First-principles data

| Crystal | Space group | System | Method | Density of states at the Fermi level [states/(eV atom)] |
|---|---|---|---|---|
| Ta | Im-3m | C atoms randomly occupying interstitial sites, 6.0 defects per 100 lattice sites | r2SCAN on PBEsol geometries | 1.0 |